When a surface O atom (bonded to 3 Mo, and to W of the adsorbate; 0.2 Å above the adsorbate-free surface's top heavy atom) beside intact adsorbed WCl5 on Mo(110), with half a layer of O in threefold hollows (2×1) (coverage 0.89 per nm²) is calculated with r2SCAN+rVV10 (remark: partly dissociated, with a bond stretched by over 18%; at best metastable, as a reacted form is lower), the shortest O–Mo bond length is 2.08 Å, the length of the longest oxygen–molybdenum bond is 2.19 Å and the O–W bond length to the adsorbate is 2.00 Å.